At the GGA-PBEsol level, N substituting for C (site 3 of 5) in NbTaSi3C5 (P3m1) (6.67% N) shows an electronic density of states near the Fermi level (within about 0.4 eV) of 0.264 states/eV per atom.

According to r²SCAN, the (100) Na2LiPSe4 surface (#82) (3.6 Å thick layer) has an EA of 3.28 eV.